First-principles data

Formula  Space group  System  Theory  Remark  Diffusion barrier of interstitial copper along the most favourable path [eV]
Gd₂Zr₂O₇  Amm2, No. 38  -  r²SCAN (on a learned potential's structures, which DFT didn't relax again where its forces were small, with any size correction from that potential's own relaxations)  here with no correction for the supercell's size  1.36
Sm₂Ge₂O₇  Fd-3m, No. 227  ion: Cu, by: interstitial, directions: 1  r²SCAN (on a learned potential's structures, which DFT didn't relax again where its forces were small, with any size correction from that potential's own relaxations)  -  1.72
NdPaO₄  Fd-3m, No. 227  ion: Cu, by: interstitial, directions: 1  r²SCAN (on a learned potential's structures, which DFT didn't relax again where its forces were small, with any size correction from that potential's own relaxations)  -  2.76
MgZn₃O₄  P-43m, No. 215  -  r²SCAN (on a learned potential's structures, which DFT didn't relax again where its forces were small, with any size correction from that potential's own relaxations)  here with no correction for the supercell's size  1.48
Ca₅Mg₄V₆O₂₄  I4₁22, No. 98  ion: Cu, by: interstitial, directions: 1  r²SCAN+U+rVV10 (on a learned potential's structures, which DFT didn't relax again where its forces were small, with any size correction from that potential's own relaxations)  -  3.37
Ba₂PtO₂  I4/mmm, No. 139  ion: Cu, by: interstitial, directions: 1  r²SCAN (on a learned potential's structures, which DFT didn't relax again where its forces were small, with any size correction from that potential's own relaxations)  here with no correction for the supercell's size  0.47
HfTi2O6  Pnma  ion: Cu, by: interstitial, directions: 1  r²SCAN (on a learned potential's structures, which DFT didn't relax again where its forces were small, with any size correction from that potential's own relaxations)  -  2.63
Al₂V₄O₉  P-3c1, No. 165  ion: Cu, by: interstitial, directions: 1  r²SCAN (on a learned potential's structures, which DFT didn't relax again where its forces were small, with any size correction from that potential's own relaxations)  here with no correction for the supercell's size  2.34
TlFeO3  Pnma  ion: Cu, by: interstitial, directions: 1  r²SCAN+U (on a learned potential's structures, which DFT didn't relax again where its forces were small, with any size correction from that potential's own relaxations)  -  0.44
Al₇VO₁₂  R3, No. 146  ion: Cu, by: interstitial, directions: 1  r²SCAN+U (on a learned potential's structures, which DFT didn't relax again where its forces were small, with any size correction from that potential's own relaxations)  -  1.44
CaMg₃O₄  Cmmm, No. 65  -  r²SCAN (on a learned potential's structures, which DFT didn't relax again where its forces were small, with any size correction from that potential's own relaxations)  -  1.13